{"compound": "O6 Sn1 Ta2", "space_group": "C2/m", "method": "r2SCAN", "shear modulus of elasticity [GPa]": 47.0, "modulus of elasticity [GPa]": 122, "lateral contraction ratio ν": 0.30, "calculated density [g/cm³]": 7.35, "bulk modulus −V(∂P/∂V) [GPa]": 94.5, "universal elastic anisotropy (AU)": 0.99}
{"compound": "Ag1 Cs1 Np1 S3", "space_group": "Cmcm", "method": "r2SCAN+rVV10 shifted to the HSE06 gap", "computed E_onset − Eg [eV]": 0.06, "E_onset (direct absorption, α = 10/μm) [eV]": 2.41, "absorption coefficient at 589 nm from direct transitions [per μm]": 1.8, "photovoltaic efficiency limit of a 0.5 μm film from direct optical transitions [%]": 20.4}
{"compound": "K4 P2 S9 V1", "space_group": "Pna2_1", "method": "r2SCAN+rVV10", "3p orbital population per K atom (occupied states)": 6.0, "K 3p-band center vs. VBM (occupied states) [eV]": -13.07, "3d orbital population per V atom (occupied states)": 3.7, "V 3d-band center vs. VBM (occupied states) [eV]": -2.16, "3p orbital population per P atom (occupied states)": 2.8, "3p orbital population per S atom (occupied states)": 4.7}
{"compound": "Sc6Ru2Bi", "space_group": "Immm", "method": "r2SCAN", "volume [Å³/atom]": 21.8}
{"compound": "N4 Ti1 Zr3", "space_group": "Pm-3m", "method": "r2SCAN", "shear modulus of elasticity [GPa]": 165, "modulus of elasticity [GPa]": 409, "lateral contraction ratio ν": 0.24, "calculated density [g/cm³]": 6.80, "bulk modulus −V(∂P/∂V) [GPa]": 262, "universal elastic anisotropy (AU)": 0.29}
{"compound": "Mn2 Ni9 Pd1", "space_group": "P4/mmm", "method": "r2SCAN", "shear modulus of elasticity [GPa]": 94.2, "modulus of elasticity [GPa]": 243, "lateral contraction ratio ν": 0.29, "calculated density [g/cm³]": 9.05, "bulk modulus −V(∂P/∂V) [GPa]": 194, "universal elastic anisotropy (AU)": 1.0}
{"compound": "NiIr4ZnGa2", "space_group": "P4/mmm", "method": "r2SCAN", "average Bader charge of Ni [e]": 0.44, "average Bader charge of Ir [e]": -0.71, "average Bader charge of Zn [e]": 0.66, "average Bader charge of Ga [e]": 0.86}
{"compound": "Sb2 Se5 Sr2", "space_group": "Ima2", "method": "r2SCAN+rVV10", "ΔHf [eV/atom]": -1.11}
{"compound": "Br1 Eu3 O4", "space_group": "Cmcm", "method": "r2SCAN", "net spin moment [μB per atom]": 2.25}
{"compound": "Cs3AgO2", "space_group": "Pnnm", "method": "r2SCAN+rVV10 shifted to the HSE06 gap", "E_onset (direct absorption, α = 1/μm) [eV]": 3.04, "computed E_onset − Eg [eV]": 0.18, "E_onset (direct absorption, α = 10/μm) [eV]": 4.14, "absorption coefficient at 589 nm from direct transitions [per μm]": 0.00, "photovoltaic efficiency limit of a 0.5 μm film from direct optical transitions [%]": 4.3}
{"compound": "SrLaON", "space_group": "P4/mmm", "method": "r2SCAN", "elastic constant C11 [GPa]": 209, "elastic constant C12 [GPa]": 75.9, "elastic constant C13 [GPa]": 61.8, "elastic constant C33 [GPa]": 194, "elastic constant C44 [GPa]": 64.6, "elastic constant C66 [GPa]": 65.1}
{"compound": "H4 O9 Si2 V3", "space_group": "P31m", "method": "r2SCAN+U+rVV10", "net spin moment [μB per atom]": 0.00}
{"compound": "Dy1 La1 Rb2 Se4", "space_group": "P2/m", "method": "r2SCAN+rVV10", "ΔHf [eV/atom]": -2.05}
{"compound": "Cr2 O6 V1 Zn1", "space_group": "P1", "method": "HSE06", "computed energy band gap [eV]": 2.46}
{"compound": "Al4 Pd2 Zr3", "space_group": "C2/m", "method": "r2SCAN", "EFG tensor eigenvalue Vzz for Pd [×10²¹ V/m²]": 4.39, "asymmetry parameter of the electric field gradient at Pd": 0.32, "size of the Pd NMR quadrupolar coupling CQ [MHz]": 70.0, "highest Pd NQR frequency [MHz]": 20.6}
{"compound": "Cd1 Cs1 Np1 S3", "space_group": "Cmcm", "method": "HSE06", "computed energy band gap [eV]": 2.39}